* amorphous GeAsSe (atomic ratio Ge:As:Se = 28:21:51): r²SCAN+rVV10 (remark: a learned potential made the glass) dielectric constant (electronic part) 8.81, ε_static 13.2
* amorphous Ta26.9Pb3O70.1: r²SCAN+rVV10 (remark: a learned potential made the glass) dielectric constant (electronic part) 4.33, ε_static 21.3